With hybrid DFT (HSE06), we obtain for GaZr₂O₄(AsO₄) (I-4, tetragonal) a theoretical energy band gap of 5.39 eV.

Calculations on Cu₃PaTe₄ (P-43m, cubic) with hybrid DFT (HSE06) yield a theoretical energy band gap of 1.19 eV.

Calculations on SnSi₉ (I-4, tetragonal) (start: r²SCAN) with GW (G0W0@r²SCAN) yield a theoretical energy band gap of 1.24 eV.

Calculations on CsNdS₂ (R-3m, rhombohedral) with DD-RSH-CAM (remark: 4f levels left out) yield a theoretical energy band gap of 3.71 eV.

Calculations on EuY₂Sc₂HfO₈(O₂)₂ (Cm, monoclinic) with hybrid DFT (HSE06) yield a theoretical energy band gap of 2.96 eV.

Calculations on LaGdUO6 (P21/m) with hybrid DFT (HSE06) yield a theoretical energy band gap of 3.19 eV.

With hybrid DFT (HSE06), we obtain for Ca₈Ga₁₂O₂₅(O₂) (Amm2, orthorhombic) a theoretical energy band gap of 4.19 eV.

With DFT (r2SCAN), we obtain for Ga₂Sn₂S₅ (Pna2₁, orthorhombic) a theoretical energy band gap of 1.98 eV. When Ga2Sn2S5 (orthorhombic) is measured, the band gap is 2.02 eV.

Calculations on Ca₃Mg₅F₁₆ (P2₁/c, monoclinic) with hybrid DFT (HSE06) yield a theoretical energy band gap of 9.12 eV.

Calculations on Li₄GeSiO₆ (Pmn2₁, orthorhombic) with evGW0 yield a theoretical energy band gap of 8.29 eV.

With DFT (r2SCAN), we obtain for LaMnSb2 (P4/nmm) a theoretical energy band gap of 0.00 eV.

Calculations on half-Heusler ZrIrAs (F-43m, cubic) with DFT (r2SCAN) yield a theoretical energy band gap of 0.67 eV.

Calculations on trigermanium tetranitride (Ge₃N₄) (R3c, rhombohedral) with DFT (r2SCAN) yield a theoretical energy band gap of 2.51 eV.

With HSEsol, we obtain for Al₂SeS (R3m, rhombohedral) a theoretical energy band gap of 2.13 eV.

Calculations on Sr₂CdWO₆ (P2₁/c, monoclinic) with hybrid DFT (HSE06) yield a theoretical energy band gap of 4.69 eV.

Calculations on CaCd(AsO4)(OH) (C2/c) with hybrid DFT (HSE06) yield a theoretical energy band gap of 4.54 eV.

Calculations on RhAsSe (P2₁3, cubic) with G0W0 with spin-orbit coupling yield a theoretical energy band gap of 1.55 eV.

With G0W0 with spin-orbit coupling, we obtain for double perovskite strontium aluminum tantalate (Fm-3m, cubic) a theoretical energy band gap of 5.86 eV.

Calculations on Bi₃SBr₇ (P3m1, trigonal) with hybrid DFT (HSE06) yield a theoretical energy band gap of 2.96 eV.

With DFT (r2SCAN), we obtain for Zn₂Ga₂S₅ (P1, triclinic) a theoretical energy band gap of 2.23 eV.

With GW (G0W0@r²SCAN), we obtain for carborundum (SiC) (Pbca, orthorhombic) a theoretical energy band gap of 3.86 eV. As measured, SiC (6H) has a band gap of 3.0 eV (approximate value).

With r²SCAN+rVV10, we obtain for SnIr₂Te₂S (P2₁/c, monoclinic) a theoretical energy band gap of 0.80 eV.

Calculations on BaCa8Ga9Ta3Si6O42 (C2) with r²SCANh yield a theoretical energy band gap of 5.60 eV.

Calculations on defect chalcopyrite mercury gallium sulfide (I-4, tetragonal) with hybrid DFT (HSE06) yield a theoretical energy band gap of 2.66 eV. As measured, it has a band gap of 2.84 eV (single crystal, photoelectric measurements).

With hybrid DFT (HSE06), we obtain for MgCd₃S₄ (Pmn2₁, orthorhombic) a theoretical energy band gap of 2.79 eV.

Calculations on Pb2Zr4N3 (P-3m1) with DFT (r2SCAN) yield a theoretical energy band gap of 0.00 eV.

Calculations on TmLuO₂(O₂) (P2/m, monoclinic) with hybrid DFT (HSE06) (remark: 4f levels left out) yield a theoretical energy band gap of 5.93 eV.

With hybrid DFT (HSE06), we obtain for SnB2O4 (Ama2) a theoretical energy band gap of 4.64 eV.

Calculations on Ti₂Se₃S₃ (Pm, monoclinic) with hybrid DFT (HSE06) yield a theoretical energy band gap of 0.90 eV.

Calculations on Co₂PdTa₄Se₁₂ (C2/m, monoclinic) with r²SCAN+rVV10 yield a theoretical energy band gap of 0.00 eV.

With hybrid DFT (HSE06), we obtain for lanthanum pyrosilicate (La₂Si₂O₇) (C2/m, monoclinic) a theoretical energy band gap of 6.22 eV.

With DFT (r2SCAN), we obtain for zinc titanium nitride (ZnTiN₂) (P-4m2, tetragonal) a theoretical energy band gap of 1.86 eV.